Computed values

r2SCAN gives InIrSc2 (Fm-3m) an electrical resistivity of a square nanowire 8 nm wide at room temperature (r2SCAN) of 59.4 micro-ohm cm. r2SCAN predicts that AlB2-type magnesium diboride has an electrical resistivity of a square nanowire 8 nm wide at room temperature (r2SCAN) of 17.6 micro-ohm cm. r2SCAN gives B4Mo3 (Immm) an electrical resistivity of a square nanowire 8 nm wide at room temperature (r2SCAN) of 27.6 micro-ohm cm. r2SCAN gives CuSb (P63/mmc) an electrical resistivity of a square nanowire 8 nm wide at room temperature (r2SCAN) of 23.1 micro-ohm cm. r2SCAN predicts that Hf5BN4 (R-3m) has an electrical resistivity of a square nanowire 8 nm wide at room temperature (r2SCAN) of 37.5 micro-ohm cm. r2SCAN gives Cu4Ga2Zn3 (P4/mmm) an electrical resistivity of a square nanowire 8 nm wide at room temperature (r2SCAN) of 14.7 micro-ohm cm.